We ran revPBE on tetragonal lithium sodium oxide (LiNaO2) [#123] and found that its density of states within about 0.2 eV of the Fermi energy is 2.050 states/eV per atom and its average vF is 1.168 10⁵ m/s.
We ran GGA-PBEsol on Ca3AuN [Pm-3m] and found that its K0 is 60 GPa.